With r2SCAN meta-GGA, we obtain for LaPdGeSi₂ [I4mm, no. 107] a unscreened plasma energy of free electrons of 4.66 eV, a least unscreened plasma energy over polarisations of 2.61 eV, a lowest plasmon of 15.17 eV, a sunlight absorbed by an opaque piece of 41 %, a daylight through a 10 nm film of 19 % and a width of hyperbolic range of 0.00 eV.